DFT results

Compound, Case, measured, Theory, Electron–hole binding energy of the lowest direct excitonic state [eV], Energy of the first bright exciton [eV], RI at 589 nm (incl. excitons)
tetragonal magnesium fluoride, starting from the rutile prototype, "refractive index = 1.38 (tetragonal, anisotropic)", G0W0+BSE, 1.761, 10.54, 1.380